At the r2SCAN+U and HSE06 level, NiTi2O5 [C2/c, No. 15] shows a static dielectric constant of 28.2.

According to r²SCAN, Hg2Mo2O7 [P-1, No. 2] has a static dielectric constant of 15.6.

At the r²SCAN level, Na2Sb4O7 [C2/c, No. 15] shows a static dielectric constant of 14.8.

According to r2SCAN and r2SCAN+rVV10, ZnBeTe2 [P-4m2, No. 115] has a static dielectric constant of 9.3.

At the r²SCAN level, Zn(OH)F [Pnma, No. 62] shows a static dielectric constant of 7.9.

At the r²SCAN level, La2InRhO6 [P21/c] shows a static dielectric constant of 19.8.

According to r²SCAN, PdO2 [Pnnm, No. 58] has a static dielectric constant of 22.9.

At the r²SCAN level, Zn3Al2Se6 [R3, No. 146] shows a static dielectric constant of 8.8.

According to r2SCAN+U and HSE06, NiMnTi2O6 [R3, No. 146] has a static dielectric constant of 19.4.

At the r²SCAN level, Ba5Ga6O14 [Cmc21, No. 36] shows a static dielectric constant of 10.2.

At the r2SCAN and r2SCAN+rVV10 level, YCuTe2 [P3m1, No. 156] shows a static dielectric constant of 16.6.

According to r2SCAN+U and HSE06, CaCrF4 [I4/mcm, No. 140] has a static dielectric constant of 6.9.

According to r²SCAN, BaBiAlO4 [P21/m, No. 11] has a static dielectric constant of 12.4.

According to r²SCAN, AgAsF6 [R-3] has a static dielectric constant of 4.8.

According to r²SCAN, O3-NaScO2 [R-3m] has a static dielectric constant of 14.6.

At the r²SCAN level, In2Ga4O9 [P-3c1, No. 165] shows a static dielectric constant of 14.6.